{"compound": "YCu2O4", "space_group": "C2/c", "method": "r2SCAN+U with independent particles and r2SCAN+U's gap", "polarization-dependent absorption edge shift [eV]": 0.22, "ε_∞ (IPA)": 7.82, "abs. coeff. (589 nm) [per μm]": 13.26}
{"compound": "In2GaSiSe3", "space_group": "P-3m1", "method": "r2SCAN with independent particles and HSE06's gap", "polarization-dependent absorption edge shift [eV]": 1.20, "ε_∞ (IPA)": 8.15, "photovoltaic efficiency limit for an absorber thickness of 500 nm [%]": 26.2, "abs. coeff. (589 nm) [per μm]": 2.23}
{"compound": "delafossite AgScO2", "space_group": "R-3m", "system": "gap: G0W0, wavelength: 193, thickness: 500", "method": "r2SCAN with independent particles and G0W0's gap", "polarization-dependent absorption edge shift [eV]": 0.00, "abs. coeff. (193 nm) [per μm]": 62.82, "photovoltaic efficiency limit for an absorber thickness of 500 nm [%]": 0.0, "ε_∞ (IPA)": 4.83, "Abbe's number": 19.3}
{"compound": "Cs3NaCuSiAs3", "space_group": "P-6", "method": "r2SCAN with independent particles and HSE06's gap", "polarization-dependent absorption edge shift [eV]": 0.47, "ε_∞ (IPA)": 7.51, "photovoltaic efficiency limit for an absorber thickness of 500 nm [%]": 26.2, "abs. coeff. (589 nm) [per μm]": 17.61}
{"compound": "ordered KTe0.5Se0.5", "space_group": "Pnma", "method": "r2SCAN with independent particles and HSE06's gap", "polarization-dependent absorption edge shift [eV]": 0.09, "ε_∞ (IPA)": 5.80, "photovoltaic efficiency limit for an absorber thickness of 500 nm [%]": 4.9, "abs. coeff. (589 nm) [per μm]": 0.00}
{"compound": "GaN3", "space_group": "C2/c", "method": "r2SCAN with independent particles and HSE06's gap", "polarization-dependent absorption edge shift [eV]": 0.34, "ε_∞ (IPA)": 5.20, "photovoltaic efficiency limit for an absorber thickness of 500 nm [%]": 4.9, "abs. coeff. (589 nm) [per μm]": 0.00}
{"compound": "LaMgZnNbN4", "space_group": "Cc", "method": "r2SCAN with independent particles and HSE06's gap", "polarization-dependent absorption edge shift [eV]": 0.11, "ε_∞ (IPA)": 6.33, "photovoltaic efficiency limit for an absorber thickness of 500 nm [%]": 2.1, "abs. coeff. (589 nm) [per μm]": 0.00}
{"compound": "Ba13GeO14", "space_group": "P21/m", "system": "gap: HSE06, wavelength: 589, thickness: 500", "method": "r2SCAN with independent particles and HSE06's gap", "polarization-dependent absorption edge shift [eV]": 1.90, "abs. coeff. (589 nm) [per μm]": 0.94, "photovoltaic efficiency limit for an absorber thickness of 500 nm [%]": 17.1, "ε_∞ (IPA)": 3.93}
{"compound": "Ca2FeOsO6", "space_group": "P21/m", "method": "r2SCAN+U with independent particles and r2SCAN+U's gap", "polarization-dependent absorption edge shift [eV]": 0.29, "ε_∞ (IPA)": 6.86, "abs. coeff. (589 nm) [per μm]": 10.14, "photovoltaic efficiency limit for an absorber thickness of 50 nm [%]": 11.5}
{"compound": "Sr2YFeO6", "space_group": "P21/c", "method": "r2SCAN+U with independent particles and r2SCAN+U's gap", "polarization-dependent absorption edge shift [eV]": 0.02, "ε_∞ (IPA)": 6.91, "abs. coeff. (589 nm) [per μm]": 21.92, "photovoltaic efficiency limit for an absorber thickness of 50 nm [%]": 17.7}
{"compound": "BaCuScTeSe2", "space_group": "Cmcm", "method": "r2SCAN+rVV10 with independent particles and HSE06's gap", "polarization-dependent absorption edge shift [eV]": 0.75, "ε_∞ (IPA)": 7.84, "photovoltaic efficiency limit for an absorber thickness of 500 nm [%]": 17.2, "abs. coeff. (589 nm) [per μm]": 1.98}
{"compound": "LiMg11HgAu5Al6O24", "space_group": "P2/m", "method": "r2SCAN with independent particles and HSE06's gap", "polarization-dependent absorption edge shift [eV]": 2.19, "ε_∞ (IPA)": 4.98, "photovoltaic efficiency limit for an absorber thickness of 500 nm [%]": 10.3, "abs. coeff. (589 nm) [per μm]": 0.00}